Crystal	Space group	Case	Functional	Remark	Result
regular Si-O bond near the a-SiO2/a-InGaZnO4 interface	-	0.4 Å into the amorphous InGaZnO4 from interface 1, total charge 0, reaction: Si-O + H2S → Si-SH + H-O	r2SCAN+rVV10	one path at one site in one model; not checked against measurements	initial-state energy, EIS, with the lone neutral site and H2S in the gas phase as the energy zero 0.40 eV; apparent activation energy relative to the separated neutral site and gas-phase H2S 4.03 eV; final-state energy relative to the isolated neutral site and gas-phase H2S 1.81 eV
Si(100)-(2×1)-H with singly H-terminated dimer atoms	-	reaction Si-H* + HfCp(NMe2)3 → Si-Hf(C5H5)(NMe2)2* + HNMe2 (ligand exchange on a hydrogen-ended surface), 1.18 nm² cell	ωB97M-V//r2SCAN+rVV10	not checked against measurements	precursor-state adsorption energy before reaction (negative = bound) -0.81 eV; reaction energy with both reactants and products at infinite separation -0.28 eV; reaction energy from separated reactants to separated products, best site found -0.34 eV; reaction energy excluding product desorption (separated reactants to adsorbed products) -0.78 eV; desorption energy of the gaseous product 0.50 eV
hydroxylated monoclinic HfO2(001) surface (7.6 bridging OH/nm²)	-	C atom (in C6H17HfN2O; bonded to 3 H and C; one of 2 alike) of the adsorbed product of the step O-Hf(NEtMe)3* + H2O → O-Hf(NEtMe)2(OH)* + HNEtMe (earlier: Hf(NEtMe)4 binds at O-H and loses NEtMe as HNEtMe), coverage 0.95 per nm²	PBEsol ΔSCF on r2SCAN+rVV10 geometries	not checked against measurements; the product may have lower forms	ΔBE(C 1s) vs. C bonded to 3 H and 1 C in Hf(NEtMe)4(g) -0.58 eV
•N≡Ga3 center near the interface of SiO2 on GaN(1-100)	-	0.8 Å into the GaN from interface 1, total charge 0, reaction: N• + H2 → N-H + H	DFT-r2SCAN	one path at one site in one model; not checked against measurements	initial-state energy, EIS, with the lone neutral dangling bond and H2 in the gas phase as the energy zero 0.19 eV; transition-state energy relative to the isolated neutral dangling bond and gas-phase H2 0.26 eV; reaction energy referenced to isolated reactants, with the products fully separated -0.25 eV
the gas-phase dissociation Si(SiH3) → Si + SiH3	-	-	PBE0-D3(BJ)//ωB97X-D3(BJ)	not checked against measurements	ΔE_diss(0 K) 2.51 eV
bare Ru(0001)	-	Ta atom (in C8H24N4Ta; bonded to 4 N, and to Ru of the surface) of reacted Ta(NMe2)5 (split into C8H24N4Ta (on Ru) and C2H6N (on Ru)), coverage 0.99 per nm²	PBEsol ΔSCF on r2SCAN+rVV10 geometries	its lab check passed, but had no case like this; its calibration, in a metal, may not carry over; other products may be lower; less sure for a transition metal in a compound	tantalum 4f7/2 electron binding energy below the Fermi level after calibration against a single experimental peak 23.67 eV
cubic AlP	-	oxygen substituting for phosphorus (O_P), charge +1, O relaxed off the site, no free-carrier scattering, 1e20 defects/cm³	r2SCAN + T-matrix and Boltzmann transport	this method missed its lab check on dopants that give free carriers; the defect's scattering is probably a little low	relative decrease in lattice thermal conductivity κL at 300 K 52 %; extra thermal resistivity at T = 300 K 10 m K/kW
reaction Ni(CH2CHCH2)(Cp)* + H* → Ni(CH2CHCH2)* + CpH* on Ni(111)	-	-	rev-vdW-DF2	this method missed its lab check; the path may rise further; a lower path, on which other bonds change too, may exist; only an estimate, as no saddle converged	energy barrier measured from the isolated adsorbed reactants 0.48 eV
amorphous InGaZnO4 of low density (5.24 g/cm³)	-	O atom (bonded to 1 In, 1 Ga and 1 Zn; 3.11 Å from the defect) at an O vacancy (charge 0; the missing O was bonded to 2 Ga and 2 Zn; nearest metals Ga at 1.5 Å, Ga at 1.6 Å, Zn at 2.5 Å, Zn at 3.3 Å and Zn at 3.6 Å)	DFT-r2SCAN	such values missed their lab check; a learned potential made the glass	C_Q(¹⁷O) -5.66 MHz; EFG asymmetry parameter η 0.77
a-InGaO (In:Ga = 2:1)	-	In atom (bonded to 6 O at 2.10 to 2.43 Å) (the lower in coupling of 2 such), defect-free, quenched sample 1	DFT-r2SCAN	such values missed their lab check, which had only other elements; a learned potential made the glass	¹¹⁵In NQCC (C_Q) -263 MHz; EFG asymmetry parameter η 0.29
Ge	Fd-3m	under a constant hydrostatic tension of 2 GPa, in shear on (111) along [11-2], other stresses relaxed, stress and strain counted from the hydrostatic state	DFT-r2SCAN	-	true shear stress τ at γ = 42% 6.21 GPa
gas-phase reaction NbCl2 → NbCl + Cl	-	-	a collision-limit estimate on ωB97M(2)//PBE0-D3(BJ)	not checked against measurements	upper-limit estimate of log10(k∞ / s⁻¹) at T = 200 °C -39.2; upper-limit estimate of log10(k∞ / s⁻¹) at T = 300 °C -29.6; upper-limit estimate of log10(k∞ / s⁻¹) at T = 400 °C -22.7
aqueous equilibrium [CeF6]²⁻ + F⁻ ⇌ [CeF7]³⁻	-	-	ωB97M-V/SMD//B3LYP-D4 with no outer waters	this method missed its lab check; the method's mean absolute error on like measurements is 8.1 log units	decadic logarithm of the complexation constant at 25 °C 1.1; ΔG°_rxn(25 °C) -6.4 kJ/mol
Pca21-phase HfO2 with Mo on 12.5% and vacancies on 6.25% of the cation sites, the vacancies compensating the dopant charge	-	stress-free, one quasi-random Hf26Mo4O64 cell, single domain, axis 1 the long one and 3 along the polarization as counted from fluorite	DFT-HSE06	not checked against measurements; functionals disagree widely	d33,f (clamped film, along c) -3.21 pm/V
a 4-layer stack of BN in Ab Ba Ab Ba stacking	-	sites lettered from the bottom, anions in capitals	r2SCAN+rVV10	not checked against measurements	Eb per interface 21.08 meV Å⁻²; electrostatic potential jump from the vacuum below to the vacuum above 0.0 mV; P_2D (out of plane, positive upward) 0.000 pC/m
cubic Sc2O3	-	silicon substituting for scandium (Si_Sc), on the 24d site with 6 O neighbours at a mean 2.12 Å	DD-RSH-CAM	this method missed its lab check	most positive stable charge 1 e; lowest thermodynamically stable charge state -1 e
gaseous SbH	-	-	ωB97M-V//PBE0-D3(BJ)	-	spin multiplicity of the lowest-energy spin state 3
wurtzite-type Zn0.67Mg0.33O containing Hf at 2.08% of cation sites and charge-balancing cation vacancies at 2.08% of cation sites	-	stress-free, one quasi-random Zn30Mg16HfO48 cell	DFT-r2SCAN	not checked against measurements	stiffened longitudinal acoustic velocity along c 6.14 km s⁻¹
Al3Sc	Pm-3m	free-standing 0.8 nm diameter [100] nanowire, 12 atoms per repeat, as Al9Sc3, 300 K, current along the wire	PBEsol on rescaled r2SCAN geometries	not checked against measurements	ballistic conductance Gb 5.00 G₀; G_ballistic/A 0.779 ×10¹⁵ S/m²; (G_bal/A)/(G_bal/A)_bulk 1.33; CRTA conductivity divided by the bulk value at identical τ 0.452
Al-substituted m-phase Hf0.5Zr0.5O2 (P21/c) with an Al cation fraction of 6.25% and a compensating O-vacancy fraction of 1.56%	-	clamped to the polar phase's (001) plane at +2% biaxial strain, in its own lowest orientation, one quasi-random Hf15Zr15Al2O63 cell	DFT-PBEsol	not checked against measurements	relative energy with respect to the ferroelectric Pca2_1 film -79.2 meV per formula unit
tungsten carbide (WC)	P-6m2	oxygen trapped by the tungsten vacancy, O next to 5 W and 1 C, host C displaced off the lattice sites	DFT-r2SCAN	-	QTAIM atomic charge q(O) -1.21 e; Bader atomic volume of oxygen 9.6 Å3
H-saturated Si(001)-(2×1) with in-plane strain εxx = εyy = +1.5%	-	neutral Sn atom on Si's site, 2.44 nm² cell	r2SCAN+rVV10	this method missed its lab check	segregation energy from the ninth atomic layer to the top atomic layer (negative if favourable) -0.08 eV; segregation energy from the ninth atomic layer to the second atomic layer (negative if favourable) -0.19 eV; segregation energy from the ninth atomic layer to the third atomic layer (between the dimer rows) (negative if favourable) -0.31 eV; segregation energy from the ninth atomic layer to the third atomic layer (under a dimer row) (negative if favourable) 0.12 eV; segregation energy from the ninth atomic layer to the fourth atomic layer (between the dimer rows) (negative if favourable) -0.22 eV; segregation energy from the ninth atomic layer to the fourth atomic layer (under a dimer row) (negative if favourable) 0.17 eV
CH2CCCHCHC(ads) → CHCCCHCHC(ads) + H(ads) on the Rh(211) surface	-	-	RPBE//rev-vdW-DF2	not checked against measurements	reaction energy E_rxn, non-interacting separate adsorbates -0.15 eV
ZrO2:Sc,V (9.38 and 9.38 cat%, respectively) in the monoclinic P21/c phase	-	stress-free, one quasi-random Zr26Sc3V3O64 cell	DFT (LDA)	not checked against measurements	minimum pseudocubic lattice parameter 5.047 Å; intermediate pseudocubic lattice constant 5.121 Å; longest edge of the pseudocubic cell 5.246 Å